Computed values

We ran the study of doping limits (r²SCAN+rVV10, against HSE06's band edges) on CaGeNaSe<sub>2</sub>Te in C2/m, no. 12 and found that its p-type Fermi level limit above E<sub>v</sub> is 1.03 eV, its n-type dopability limit below the conduction-band minimum (CBM) is 1.40 eV and its min(n-type doping limit below CBM, p-type doping limit above VBM) is 1.03 eV.

Experiment gives Al2O3 (α, R-3c) a band gap of 8.7 eV (single crystal). We ran DFT-PBEsol on Al<sub>2</sub>O<sub>3</sub> in C2/c, no. 15 and found that its calculated minimum direct energy gap is 4.33 eV.